Simulation summary

HSE06 run on h-BN [P63/mmc], C–O complex (C_N–O_N), at the measured lattice, charge +1, spin 1/2, about Cs symmetry, nucleus: N with 3 B at 1.42 to 1.46 Å, 2.52 Å from the atom with the most spin finished: ¹⁴N isotropic hyperfine coupling constant = 0.89 MHz, ¹⁴N anisotropic hyperfine constant b (A∥ = a + 2b) = 1.48 MHz, ¹⁴N NQCC = -0.55 MHz, η_EFG = 0.56, Voronoi atomic spin population ρ = 0.028 electrons, spin-up minus spin-down s occupation in the atom's PAW sphere = 0.001 electrons